DFT results

t-zirconium dioxide, uniaxially strained by +0.5% along [001] / DFT (PBE) / cell parameter a 3.609 Å / c 5.293 Å / theoretical density 5.936 g/cm³ / average nearest-neighbour interatomic distance 2.070 Å / d_min(O–first shell) 2.070 Å / longest O bond length in the first coordination shell 2.070 Å [experimental value: unstrained ZrO2 (tetragonal, P42/nmc): a = 5.11 Å (face-centred fluorite-type cell), density 6.1 g/cm³]
In3GaTe2Se2 (C2) / DFT-LDA (remark: doubtful: it includes the strain energy of another functional's geometry) / enthalpy of formation -0.34 eV atom⁻¹
ScInN2 (P4/mmm), uniaxially strained by +3% along [001] / r2SCAN meta-GGA (remark: without LO-TO splitting) / ω_max(Γ) 481 cm-1
WMoTe4 (P-6m2), biaxial ε_∥ = -2.25%, (0001) plane / GLLB-SC / calculated lowest direct bandgap 1.409 eV
BiAgO2 (R-3m) / DFT (PBEsol) / bulk modulus 98 GPa
Ruddlesden–Popper K2La2Ti3O10, biaxial ε_∥ = -0.8%, (110) plane / MACE-MPA-0 (machine-learned potential) / mean atomic volume 13.4 Å^3/atom
Nb2CN (P-3m1), biaxial ε_∥ = +2%, (0001) plane / LAK / N(E) within ~0.2 eV of E_F 0.475 states/eV per atom / strain energy per atom 16.88 meV per atom / mean biaxial stress (tension positive) 12.05 GPa
Fe3Ni (P4/mmm) / r2SCAN meta-GGA / calculated band gap E_g 0.00 eV
NaLiClBr (R3m) / LAK / mean atomic volume 21.2 Å^3/atom
Mg6CdZnSe8 (C2/m) / DFT (PBE) (remark: doubtful) / harmonic average of the effective mass of holes over crystal directions 0.661 m₀
AuSb2GaTe5 (P-3m1), strained +4.5% in shear between [0001] and [1-100] / r2SCAN meta-GGA / N(E) within ~0.4 eV of E_F 0.435 states/eV per atom
VSn4S9Se (P3m1), +2.4% biaxial strain in the (0001) plane / DFT (PBEsol) / total magnetic moment per atom 0.07 μB/atom
Pb2SeTe (R-3m) / DFT-LDA / enthalpy of formation -0.44 eV atom⁻¹
Cd2SSe (P3m1), +2.25% biaxial strain in the (0001) plane / Stillinger-Weber (force field) (remark: without LO-TO splitting) / ω_max(Γ) 353 cm-1
CdI2-type magnesium iodide / PBE+D3(BJ) / cell parameter a 4.121 Å / c 6.826 Å / theoretical density 4.600 g/cm³ / average nearest-neighbour interatomic distance 2.910 Å / d_min(I–first shell) 2.910 Å / longest I bond length in the first coordination shell 2.910 Å [experimental value: a = 4.14, c = 6.9 Å (CdI2 type), density 4.43 g/cm³ (298 K)]
cuprous aluminate (P4/mmm) / PBE+D3(BJ) / enthalpy of formation -1.33 eV atom⁻¹